Simulation summary

Calculations on Sr2PbO4-type manganese(II) orthogermanate with r²SCAN+rVV10 (remark: not the ground state) yield a volume of 10.2 Å3/atom.

With r²SCAN+D3(BJ), we obtain for a free-standing 2D crystal of monoclinic HfSTe (P2/m, No. 10) (2 layers) a workfunction of 5.03 eV.

Experiment gives CaMn0.5Ta0.5O3 (alloy, orthorhombic perovskite, Pnma) a density of 5.811 g/cm³ (X-ray density). Calculations on monoclinic Ca<sub>2</sub>MnTaO<sub>6</sub> (P2<sub>1</sub>/m, No. 11) with r²SCAN yield an a of 5.459 angstrom, a unit-cell parameter b of 7.640 angstrom, a lattice constant c of 5.678 angstrom, a D<sub>calc</sub> of 5.792 g/cm3, an average distance from each atom to its closest neighbor of 2.038 angstrom and a β (conventional cell) of 93.90 deg.

Calculations on a neutral vanadium monovacancy in hexagonal Ca<sub>2</sub>VIr<sub>3</sub> (P6<sub>3</sub>/mmc, No. 194) (36-atom cell) with MVS yield an average DOS within approximately ±0.4 eV of the Fermi level of 0.621 states/eV per atom.

Calculations on the (110) surface of CsZnBr3 (C2/m) (7.7 Å film) with HSE12s yield a calculated band gap of 5.26 eV.

Calculations on a neutral native magnesium interstitial in monoclinic MgCd<sub>2</sub>S<sub>2</sub>Se (Cm, No. 8) (36-atom cell, from the pure elements) with PET-OMAD-S (machine-learned potential) yield an E<sub>form</sub> of 1.01 eV.

Calculations on zinc-site indium in tetragonal Sc<sub>4</sub>Co<sub>3</sub>Zn (P4/mmm, No. 123) (1 in 4) with r²SCAN yield a ΔE<sub>sub</sub> of -0.32 eV.

With r²SCAN+SOC, we obtain for tantalum-site zirconium in rhombohedral Ti<sub>3</sub>TaC<sub>2</sub>N<sub>2</sub> (R-3m, No. 166) (1 in 4) a ΔE<sub>sub</sub> of -0.12 eV.

Calculations on the (110) surface of La2Rh2Ga (Cmce) (10.1 Å film) with vdW-DF2 yield an average DOS within approximately ±0.2 eV of the Fermi level of 0.929 states/eV per atom.

With TASK, we obtain for an orthorhombic KSnH(100) slab (Ama2, No. 40) (7.0 Å film) a VBM depth below vacuum of 2.36 eV.

Calculations on a neutral H vacancy (site 2 of 2) in Cs5H4Br (C2/m) (30-atom cell) with r²SCAN yield a mean radial displacement of the defect's first coordination shell (positive outward) of 0.155 angstrom and a largest displacement of a host atom of 0.242 angstrom.

With HSE06, we obtain for palladium-site zinc (next to 10 Pd and 2 V) in tetragonal VPd<sub>8</sub> (I4/mmm, No. 139) (1 in 24) a ΔE<sub>sub</sub> of -1.47 eV.